Simulation summary

1. hexagonal gallium mononitride, vacancy-F pair (v_Ga–F_N), charge +1, spin 1, about Cs symmetry, nucleus: Ga with 4 N at 1.93 to 1.95 Å, 1.93 Å from the atom with the most spin, mean of 2 alike: r²SCAN on HSE06 geometries (remark: the ground state is unsure) ⁶⁹Ga quadrupolar coupling constant CQ 11.0 MHz, atomic spin population (Voronoi partitioning) -0.007 electrons
2. indium gallium zinc oxide in P2/m, no. 10, Zn-Ga pair (Zn_Ga–Ga_Zn), Ga and Zn ordered in rows, charge +1, spin 1/2, about C1 symmetry, nucleus: Ga with 5 O at 1.88 to 2.01 Å, 1.95 Å from the atom with the most spin: hybrid DFT (HSE06) ⁶⁹Ga quadrupolar coupling constant CQ 23.3 MHz, ηQ 0.06, atomic spin population (Voronoi partitioning) -0.011 electrons, local s-channel spin population (PAW-sphere projection) -0.004 electrons, p contribution to the site's PAW-sphere spin magnetisation -0.009 electrons, d-projected spin magnetization within the atom's PAW sphere -0.002 electrons
3. beta-gallium sesquioxide, O-site C, charge +3, spin 1/2, on the O site with 3 Ga at a mean 1.91 Å, about C1 symmetry, nucleus: Ga with 3 O at 1.81 to 1.86 Å and 1 C at 2.01 Å, 2.01 Å from the atom with the most spin: hybrid DFT (HSE06) (remark: this charge is never the stable one) ⁶⁹Ga quadrupolar coupling constant CQ -36.1 MHz, ηQ 0.80, atomic spin population (Voronoi partitioning) 0.017 electrons, local s-channel spin population (PAW-sphere projection) 0.003 electrons, p contribution to the site's PAW-sphere spin magnetisation 0.007 electrons, d-projected spin magnetization within the atom's PAW sphere 0.013 electrons